Computed values

Formula & Case & Functional & Remark & Result \\
\hline
gas-phase reaction AlH(CH3)Cl → Al(CH3) + HCl & - & r2SCAN+rVV10//PBE0-D3(BJ) & the same calculation in ωB97M-V missed its lab check on main-group barriers; the saddle lies below the separated products & activation enthalpy at 298 K (one step) 279.6 kJ/mol \\
gas-phase oxidative addition Rh(hfac)(CO) + NH3 → RhH(hfac)(NH2)(CO) & hfac: hexafluoroacetylacetonate & r2SCAN-D4//ωB97X-D3(BJ) & the same calculation in ωB97M-V missed its lab check on activation energies & activation enthalpy at 298 K relative to the separated reactants on the singlet surface -40.0 kJ/mol \\
gas-phase reaction HfCpCl3 + cyclo[NHSiH2NHSiH2] → Hf(cyclo[NSiH2NHSiH2])CpCl2 + HCl & second reactant: a molecular model of a silazane ring of two Si; surface modeled: silicon nitride & r2SCAN-D4//ωB97X-D3(BJ) & not checked against measurements; the saddle lies below the separated products; a structure keeps a stray imaginary mode; a lower saddle may exist & activation enthalpy at 298 K relative to the separated reactants on the singlet surface 42.5 kJ/mol \\
the gas-phase reaction Zr(NHEt)(NMe2)3 → ZrH(NMe2)3 + HN=CHMe & - & ωB97M(2)//PBE0-D3(BJ) & not checked against measurements; the saddle lies below the separated products & enthalpy of activation at 298 K (one step) 160.2 kJ/mol \\
gas-phase reaction HfCpCl3 + SiF(OH)(OSiH3)2 → Hf(OSiF(OSiH3)2)Cl3 + CpH & second reactant: a molecular model of a silanol beside a fluoride; surface modeled: silica & PBE0-D3(BJ)//ωB97X-D3(BJ) & not checked against measurements; another of the model's groups binds in the highest saddle, which may lie too low & activation enthalpy at 298 K relative to the separated reactants on the singlet surface 45.6 kJ/mol \\
the gas-phase ligand exchange Ir(CH2CHCH2)(CO)3 + SiH2Cl2 → IrCl(CO)3 + SiH2ClCH2CHCH2 & - & PW6B95-D3(BJ)//ωB97X-D3(BJ) & not checked against measurements; part of the path wasn't followed, so the barrier may be higher & activation enthalpy at 298 K relative to the separated reactants on the singlet surface 96.0 kJ/mol \\
gas-phase reaction SnMe3(NEtMe) → SnMe3(NHMe) + C2H4 & - & CCSD(T)//PBE0-D3(BJ) & not checked against measurements & enthalpy of activation at 298 K (one step) 249.7 kJ/mol \\
gas-phase conversion of SnCl$_{4}$ to Sn(CH$_{3}$O)Cl$_{3}$ via protonolysis by CH$_{3}$OH with release of HCl & - & r2SCAN-D4//ωB97X-D3(BJ) & the same calculation in ωB97M-V missed its lab check on activation energies; the saddle lies below the separated products & activation enthalpy at 298 K relative to the separated reactants on the singlet surface 31.9 kJ/mol \\
the gas-phase abstraction NbBr5 + H → NbBr4 + HBr & - & PBE0-D3(BJ)//ωB97X-D3(BJ) & the same calculation in ωB97M-V missed its lab check on activation energies & enthalpy of activation at 298 K (doublet pathway, from separated reactants) -5.6 kJ/mol \\
gas-phase oxidative addition MoCp2 + SiH2Cl2 → Mo(SiH2Cl)Cp2Cl & - & r2SCAN-D4//ωB97X-D3(BJ) & the same calculation in ωB97M-V missed its lab check on activation energies; spin-contaminated & activation enthalpy at 298 K relative to the separated reactants on the singlet surface 29.3 kJ/mol \\
gas-phase reaction HfCl4 + Si(NH2)(OSiH3)3 → Hf(NH2)Cl3 + SiCl(OSiH3)3 & second reactant: a molecular model of an amino group on oxide; surface modeled: silicon oxynitride & r2SCAN-D4//ωB97X-D3(BJ) & not checked against measurements; the saddle lies below the separated products; another of the model's groups binds in the highest saddle, which may lie too low & activation enthalpy at 298 K relative to the separated reactants on the singlet surface 7.1 kJ/mol \\
homogeneous gas-phase silylation step B(CH$_{3}$)$_{3}$ + Si$_{2}$H$_{6}$ → CH$_{3}$B(CH$_{3}$)SiH$_{3}$ + SiH$_{3}$CH$_{3}$ & - & ωB97M-V//ωB97X-D3(BJ) & not checked against measurements & activation enthalpy at 298 K relative to the separated reactants on the singlet surface 157.1 kJ/mol \\
gas-phase reaction Rh(allyl)3 + NH3 → Rh(allyl)2(NH2) + propene & - & PBE0-D3(BJ) & not checked against measurements; the barrier from the reactants' complex may be much higher & one-step activation enthalpy at 298 K relative to the separated reactants 133.5 kJ/mol; entropic term ΔS‡ of the one-step barrier at 298 K and 1 bar, measured from separated reactants -142 J/(mol K) \\
the gas-phase reaction GaH2(NCO) → GaH + HNCO & - & CCSD(T)//PBE0-D3(BJ) & not checked against measurements & enthalpy of activation at 298 K (one step) 248.8 kJ/mol \\
exchange reaction SiHCl$_{3}$(g) + AlH$_{3}$(g) → SiH$_{2}$Cl$_{2}$(g) + AlH$_{2}$Cl(g) & - & ωB97M-V//ωB97X-D3(BJ) & not checked against measurements & activation enthalpy at 298 K relative to the separated reactants on the singlet surface 2.6 kJ/mol \\
the gas-phase reaction Si(CH3)3(NHSi(CH3)3) + SiH(OSiH3)3 → SiH(CH3)3 + Si(CH3)3(NHSi(OSiH3)3) & second reactant: a molecular model of a hydride; surface modeled: silica & PBE0-D3(BJ)//ωB97X-D3(BJ) & not checked against measurements & activation enthalpy at 298 K relative to the separated reactants on the singlet surface 112.5 kJ/mol \\
gas-phase reaction GeCl4 + NH3 → GeCl3(NH2) + HCl & - & CCSD(T)//PBE0-D3(BJ) & not checked against measurements; the barrier from the reactants' complex may be much higher & one-step activation enthalpy at 298 K relative to the separated reactants 72.1 kJ/mol \\
homogeneous gas-phase silylation step BCl$_{3}$ + SiHCl$_{3}$ → BCl$_{2}$SiCl$_{3}$ + HCl & - & PW6B95-D3(BJ)//ωB97X-D3(BJ) & not checked against measurements & activation enthalpy at 298 K relative to the separated reactants on the singlet surface 184.9 kJ/mol \\
gas-phase reaction SiCl3(NHEt) → SiHCl3 + HN=CHMe & - & PBE0-D3(BJ) & not checked against measurements & enthalpy of activation at 298 K (one step) 286.7 kJ/mol; Δ‡S (one step, 298 K, 1 bar) -10 J/(mol K) \\
gas-phase reaction AlH2(SH) → AlH + H2S & - & ωB97M-V//PBE0-D3(BJ) & not checked against measurements & enthalpy of activation at 298 K (one step) 284.4 kJ/mol; activation Gibbs energy ΔG‡ at 298 K and 1 bar for a single step 282 kJ/mol; activation Gibbs energy ΔG‡ at 500 K and 1 bar for a single step 280 kJ/mol; activation Gibbs energy ΔG‡ at 700 K and 1 bar for a single step 279 kJ/mol \\
gas-phase reaction MgCp2 + HF → MgCpF + CpH & - & PBE0-D3(BJ) & not checked against measurements; the saddle lies below the separated products; the reactants first form a complex; the barrier from the reactants' complex may be much higher & one-step activation enthalpy at 298 K relative to the separated reactants -30.8 kJ/mol; entropic term ΔS‡ of the one-step barrier at 298 K and 1 bar, measured from separated reactants -129 J/(mol K) \\
homogeneous gas-phase silylation step SiCl(CH$_{3}$)$_{3}$ + SiH$_{4}$ → CH$_{3}$Si(CH$_{3}$)$_{2}$SiH$_{3}$ + HCl & - & CCSD(T)//ωB97X-D3(BJ) & not checked against measurements & activation enthalpy at 298 K relative to the separated reactants on the singlet surface 254.5 kJ/mol \\
gas-phase conversion of SiH$_{2}$Cl$_{2}$ to SiHCl$_{2}$OOH via protonolysis by H$_{2}$O$_{2}$ with release of H$_{2}$ & - & PW6B95-D3(BJ)//ωB97X-D3(BJ) & the same calculation in ωB97M-V missed its lab check on activation energies & activation enthalpy at 298 K relative to the separated reactants on the singlet surface 126.2 kJ/mol \\
homogeneous gas-phase silylation step InCl$_{3}$ + SiH$_{2}$Cl$_{2}$ → In(SiHCl$_{2}$)Cl$_{2}$ + HCl & - & PW6B95-D3(BJ)//ωB97X-D3(BJ) & not checked against measurements & activation enthalpy at 298 K relative to the separated reactants on the singlet surface 146.7 kJ/mol \\
the gas-phase reaction SnH3(vinyl) → SnH2 + C2H4 & - & CCSD(T)//PBE0-D3(BJ) & not checked against measurements & enthalpy of activation at 298 K (one step) 219.7 kJ/mol \\
gas-phase reaction AlHMe2 → AlMe + CH4 & - & r2SCAN-D4//PBE0-D3(BJ) & not checked against measurements & enthalpy of activation at 298 K (one step) 287.7 kJ/mol \\
the gas-phase ligand exchange Cu(acac)2 + SiH3N(CH3)2 → Cu(N(CH3)2)(acac) + SiH3OC(CH3)(CHC(CH3)(O)) & acac: acetylacetonate & PBE0-D3(BJ)//ωB97X-D3(BJ) & not checked against measurements; the saddle lies below the separated products & enthalpy of activation at 298 K (doublet pathway, from separated reactants) 72.8 kJ/mol \\
gas-phase reaction BMe2(NEt2) → BMe2(NHEt) + C2H4 & - & ωB97M(2)//PBE0-D3(BJ) & not checked against measurements & enthalpy of activation at 298 K (one step) 347.1 kJ/mol \\
gas-phase reaction Hf(CH3O)3Cp + Si(OH)(NH2)3 → Hf(OSi(NH2)3)(CH3O)2Cp + CH3OH & second reactant: a molecular model of a silanol on nitride; surface modeled: silicon nitride & r2SCAN-D4//ωB97X-D3(BJ) & not checked against measurements; the saddle lies below the separated products & activation enthalpy at 298 K relative to the separated reactants on the singlet surface -38.5 kJ/mol \\
the gas-phase reaction Sr(OtBu)2 → Sr(OH)(OtBu) + Me2C=CH2 & - & ωB97M(2)//PBE0-D3(BJ) & not checked against measurements & enthalpy of activation at 298 K (one step) 256.9 kJ/mol \\
gas-phase reaction ZrBr4 + HF → ZrFBr3 + HBr & - & PBE0-D3(BJ) & not checked against measurements; the barrier from the reactants' complex may be much higher & one-step activation enthalpy at 298 K relative to the separated reactants 2.5 kJ/mol; entropic term ΔS‡ of the one-step barrier at 298 K and 1 bar, measured from separated reactants -126 J/(mol K) \\
gas-phase reaction Hf(MeCp)2(CH3)2 + cyclo[OSiH2OSiH2OSiH2] → Hf(OSiH2OSiH2OSiH2CH3)(MeCp)2(CH3) & second reactant: a molecular model of a siloxane ring of three Si; surface modeled: silica & PW6B95-D3(BJ)//ωB97X-D3(BJ) & not checked against measurements & activation enthalpy at 298 K relative to the separated reactants on the singlet surface 46.2 kJ/mol \\